Task: estimate the DFT (PBEsol) result for Sn6O (tin oxide) in P-31m.
Answer: enthalpy of formation -0.2 eV per atom

Q: What does revTPSS give for Sn2Si4CGe5 in P1 (remark: doubtful: it includes the strain energy of another functional's geometry)?
A: The enthalpy of formation is 0.2 eV per atom.

Q: What does DFT-LDA give for CdCuV2O7 (cadmium copper vanadium oxide) in C2?
A: The enthalpy of formation is -2.0 eV per atom.

Task: estimate the DFT-LDA result for WC-type tantalum monocarbide.
Answer: enthalpy of formation -0.3 eV per atom
In experiments on TaC (NaCl type, Fm-3m), the formation enthalpy is -34.2 kcal/mol (298 K).

Q: What does r²SCAN+rVV10 give for BiRhO2S in P4mm (remark: doubtful: it includes the strain energy of another functional's geometry)?
A: The enthalpy of formation is -0.8 eV per atom.

Q: What does DFT-LDA give for PbSi5N8 in Pm (remark: doubtful: it includes the strain energy of another functional's geometry)?
A: The enthalpy of formation is -1.0 eV per atom.

Task: estimate the DFT (PBE) result for Hf10MnSn7 in P-31m.
Answer: enthalpy of formation -0.3 eV per atom

Task: estimate the r2SCAN meta-GGA result for Cd4S3Te in R-3m.
Answer: enthalpy of formation -0.6 eV per atom

Task: estimate the DFT-LDA result for the Cr-Ga compound CrGa4 in C2/m (remark: doubtful: it includes the strain energy of another functional's geometry).
Answer: enthalpy of formation 0.1 eV per atom

Task: estimate the DFT-LDA result for CdMgSSe in Pmm2 (remark: doubtful: it includes the strain energy of another functional's geometry).
Answer: enthalpy of formation -1.0 eV per atom

Task: estimate the revTPSS result for cesium monoantimonide (CsSb) in F-43m (remark: doubtful: it includes the strain energy of another functional's geometry).
Answer: enthalpy of formation 0.7 eV per atom

Q: What does DFT-LDA give for InBN2 in Pmm2 (remark: doubtful: it includes the strain energy of another functional's geometry)?
A: The enthalpy of formation is -0.2 eV per atom.

Q: What does DFT (PBE) give for HfWTi2Si4 (hafnium tungsten titanium silicide) in Pm (remark: doubtful: it includes the strain energy of another functional's geometry)?
A: The enthalpy of formation is -0.6 eV per atom.

Task: estimate the DFT (PBEsol) result for the Fe-Pt-Ni compound FePt2Ni in P4/mmm.
Answer: enthalpy of formation -0.2 eV per atom

Q: What does DFT (PBEsol) give for the Fe-Co-Pt compound Fe5Co4Pt in P4/mmm?
A: The enthalpy of formation is 0.0 eV per atom.

Task: estimate the MACE-MPA-0+D3(BJ) (machine-learned potential) result for Ga2SeS in P-6m2 (P-6m2 atomic arrangement with 0% mixed pairs).
Answer: enthalpy of formation -0.7 eV per atom